Calculated properties

formula	system	theory	remark	result
Cl on O's site in amorphous InGaZnO4 of low density (4.75 g/cm³)	at an O site originally bonded to Ga at 1.82 Å, In at 2.06 Å, In at 2.11 Å	r²SCAN	a learned potential made the glass; not checked against measurements; one site in one model; the ion has left its site, so it's more like an interstitial near a neutral vacancy; a lower form of another sort isn't counted	transition level (+1/-1) below E_c -0.08 eV
nitrogen incorporated in place of oxygen in an amorphous In-Ga-O network (In-to-Ga ratio of 1 to 5)	O site originally coordinated by three Ga atoms at 1.84, 1.84 and 1.92 Å	HSE06	a learned potential made the glass; not checked against measurements, and a related check on crystals missed; a single hole may be bound too weakly; one site in one model	acceptor level (0/-1) below E_c 1.19 eV; acceptor ionization energy (0/-1) 2.03 eV
O_i in a-In-Ga-O (In:Ga = 2:1)	site with a peroxo group for q = 0, binding Ga (1.98 Å) and In (2.26 Å) through one O, and two In (2.22, 2.24 Å) through the other	r²SCAN	a learned potential made the glass; not checked against measurements, and a related check on crystals missed; the RPA puts such levels lower in energy; one site in one model	transition level (0/-2) below E_c 0.59 eV
self-trapped holes (a peroxide at charge +2) in amorphous In-Zn oxide (In:Zn = 2:1)	on atoms within a few Å of an O site at the top of the valence band, originally bonded to Zn at 1.91 Å, Zn at 2.13 Å, In at 2.14 Å, In at 2.18 Å	DD-PBE0	a learned potential made the glass; not checked against measurements, and a related check on crystals missed; a single hole may be bound too weakly; one site in one model; includes a lasting rearrangement of the glass	double donor level (+2/+1) below E_c 0.80 eV; double donor level (+2/+1) above E_v 1.74 eV
H at an interstitial site in amorphous In-Ga-Zn oxide (In:Ga:Zn = 2:1:2 at. ratio)	sample-averaged value	r²SCAN	a learned potential made the glass; not checked against measurements; the RPA puts such levels lower in energy; some of its traps are shallow in r2SCAN, and may ionise in a larger cell	E_CBM − ε(+1/-1), each charge state in its own ground-state site -0.94 eV
N_O defect in a-In-Ga-Zn-O with a cation ratio of In:Ga:Zn = 1:4:1	oxygen position formerly bound to two zinc atoms at 1.96 and 1.98 Å, gallium at 2.02 Å and indium at 2.17 Å	DD-PBE0	a learned potential made the glass; not checked against measurements, and a related check on crystals missed; a single hole may be bound too weakly; one site in one model; includes a lasting rearrangement of the glass	donor ionization energy (+1/0) 1.11 eV; donor level (+1/0) above E_v 3.03 eV
O vacancy in amorphous In–Ga–Zn–O with a cation ratio In:Ga:Zn of 5:1:6	model 4 (162 atoms/cell)	HSE06	a learned potential made the glass; not checked against measurements; the RPA puts such levels lower in energy; corrected for the glass's own relaxation	E_CBM − ε(+2/0), each charge state in its own ground-state site -0.31 eV
O_i in a-Ga-Zn-O (Ga:Zn = 1:2)	at a site where it rests at charge 0 as a peroxide ion, with O bonded to Zn at 1.97 Å, Ga at 2.21 Å, Zn at 2.24 Å, and O bonded to Zn at 1.93 Å, Zn at 2.00 Å	HSE06	a learned potential made the glass; not checked against measurements, and a related check on crystals missed; the RPA puts such levels lower in energy; one site in one model; includes a lasting rearrangement of the glass	transition level (0/-2) below E_c 1.15 eV
H at an interstitial site in amorphous In-Ga-Zn oxide (In:Ga:Zn = 1:2:1 at. ratio)	model 2 (171 atoms/cell)	DD-PBE0	a learned potential made the glass; not checked against measurements	thermodynamic transition level (+1/-1) below E_C (most favorable site per charge state, only hydride configurations at q = -1) -0.36 eV; E_CBM − ε(+1/-1), each charge state in its own ground-state site -0.04 eV
H at an interstitial site in amorphous In-Ga-Zn oxide (In:Ga:Zn = 2:1:3 at. ratio)	sample-averaged value	DD-PBE0	a learned potential made the glass; not checked against measurements	thermodynamic transition level (+1/-1) below E_C (most favorable site per charge state, only hydride configurations at q = -1) -0.66 eV
hydrogen interstitial (H_i) in amorphous In₂O₃	averaged over sites	DD-PBE0	a learned potential made the glass; not checked against measurements; some of its traps are shallow in r2SCAN, and may ionise in a larger cell	transition level (+1/-1) below E_c -0.84 eV; E_C − ε(+1/-1) after any downhill hop in each charge state -0.84 eV
self-trapped holes (a peroxide at charge +2) in amorphous In-Ga oxide (In:Ga = 3:1)	on atoms within a few Å of an O site at the top of the valence band, originally bonded to Ga at 1.90 Å, In at 2.13 Å, In at 2.18 Å	HSE06	a learned potential made the glass; not checked against measurements, and a related check on crystals missed; a single hole may be bound too weakly; one site in one model; includes a lasting rearrangement of the glass	double donor level (+2/+1) below E_c 0.79 eV; double donor level (+2/+1) above E_v 1.50 eV
an O vacancy in amorphous In-Zn oxide (In:Zn = 1:1)	162-atom sample no. 7	DD-PBE0	a learned potential made the glass; not checked against measurements	E_CBM − ε(+2/0), each charge state in its own ground-state site -0.19 eV
V_O in a-Ga-Zn-O (Ga:Zn = 2:1)	model 1 (168 atoms/cell)	r²SCAN	a learned potential made the glass; not checked against measurements; the RPA puts such levels lower in energy	E_CBM − ε(+2/0), each charge state in its own ground-state site -0.04 eV
Cl_O defect in a-In-Ga-Zn-O with a cation ratio of In:Ga:Zn = 3:2:1	O position, pre-defect bond distances (Å): 1.88 (Ga), 1.98 (Zn), 2.36 (In), 2.58 (In)	HISS	a learned potential made the glass; not checked against measurements; one site in one model; includes a lasting rearrangement of the glass	transition level (+1/-1) below E_c -0.61 eV
interstitial O in amorphous In-Ga oxide (In:Ga = 1:1)	at a site where it rests at charge 0 as a peroxide ion, with O bonded to Ga at 1.93 Å, Ga at 1.94 Å, and O bonded to Ga at 1.98 Å, In at 2.15 Å	HSE06 (relaxed in HSE06)	a learned potential made the glass; not checked against measurements, and a related check on crystals missed; the RPA puts such levels lower in energy; one site in one model; includes a lasting rearrangement of the glass	transition level (0/-2) below E_c 1.36 eV
amorphous Ga₂O₃ with an O vacancy	model 3 (180 atoms/cell)	DD-PBE0	a learned potential made the glass; not checked against measurements	E_CBM − ε(+2/0), each charge state in its own ground-state site 0.77 eV
O_i in a-Ga-Zn-O (Ga:Zn = 1:1)	at a site where it rests at charge 0 as a peroxide ion, with O bonded to Zn at 1.99 Å, Ga at 2.01 Å, and O bonded to Ga at 1.89 Å	HSE06	a learned potential made the glass; not checked against measurements, and a related check on crystals missed; a single hole may be bound too weakly; one site in one model; includes a lasting rearrangement of the glass	acceptor level (0/-1) below E_c 1.10 eV; double acceptor level (-1/-2) below E_c 1.61 eV; acceptor ionization energy (0/-1) 1.82 eV; double acceptor level (-1/-2) above E_v 1.31 eV
O at an interstitial site in amorphous In-Ga-Zn oxide (In:Ga:Zn = 10:1:1 at. ratio)	O_a–O_b peroxo species when q = 0, r(O_a–Zn) = 2.10 Å, r(O_a–In) = 2.28 Å, r(O_b–In) = 2.18, 2.19, 2.37 Å	HSE06	a learned potential made the glass; not checked against measurements, and a related check on crystals missed; a single hole may be bound too weakly; one site in one model; includes a lasting rearrangement of the glass	acceptor level (0/-1) below E_c 0.03 eV; double acceptor level (-1/-2) below E_c 0.88 eV; acceptor ionization energy (0/-1) 2.08 eV; double acceptor level (-1/-2) above E_v 1.22 eV
Cl_O defect in a-In-Ga-Zn-O with a cation ratio of In:Ga:Zn = 1:1:2	at an O position whose bonds measured 1.97 and 2.07 Å to Zn and 2.13 and 2.29 Å to In before the defect was created	r²SCAN	a learned potential made the glass; not checked against measurements; one site in one model; in a larger cell the conduction band may take its electrons; includes a lasting rearrangement of the glass	transition level (+1/-1) below E_c -1.44 eV
an O vacancy in amorphous In-Ga-Zn oxide (In:Ga:Zn = 3:1:1)	mean over sites	DD-PBE0	a learned potential made the glass; not checked against measurements; leaves out sites that trap nothing, so probably too deep for the whole film; some of its traps are shallow in r2SCAN, and may ionise in a larger cell	transition level (+2/0) below E_c 0.02 eV; E_C − ε(+2/0) after any downhill hop in each charge state -0.16 eV; E_CBM − E(+2/0) with both charge states at the same site 0.09 eV
self-trapped holes (a peroxide at charge +2) in amorphous In-Ga-Zn oxide (In:Ga:Zn = 3:1:2)	on atoms within a few Å of an O site at the top of the valence band, originally bonded to Zn at 1.93 Å, Zn at 1.95 Å, Zn at 2.12 Å, In at 2.22 Å	DD-PBE0	a learned potential made the glass; not checked against measurements, and a related check on crystals missed; one site in one model	transition level (+2/0) below E_c 1.70 eV; transition level (+2/0) above E_v 1.28 eV
O at an interstitial site in amorphous In-Ga-Zn oxide (In:Ga:Zn = 4:1:1 at. ratio)	at a site where it rests at charge 0 as a peroxide ion, with O bonded to Ga at 1.94 Å, Zn at 2.11 Å, In at 2.47 Å, and O bonded to In at 2.25 Å, In at 2.29 Å	HSE06	a learned potential made the glass; not checked against measurements, and a related check on crystals missed; the RPA puts such levels lower in energy; one site in one model	transition level (0/-2) below E_c 0.69 eV
H_i in a-In-Ga-O (In:Ga = 1:2)	sample-averaged value	r²SCAN	a learned potential made the glass; not checked against measurements; the RPA puts such levels lower in energy	thermodynamic transition level (+1/-1) below E_C (most favorable site per charge state, only hydride configurations at q = -1) -0.88 eV; E_CBM − ε(+1/-1), each charge state in its own ground-state site -0.62 eV
O-O dimer formed by self-trapped holes (peroxide, defect charge +2) in an amorphous oxide with cation ratio In:Ga:Zn = 1:1:4	on atoms up to a few Å from an O site at the VB top, whose original bonds to Zn measured 1.93, 1.98, 2.00 and 2.04 Å	r²SCAN	a learned potential made the glass; not checked against measurements, and a related check on crystals missed; one site in one model; the holes would rather be in the valence band	transition level (+2/0) below E_c 1.53 eV; transition level (+2/0) above E_v -0.29 eV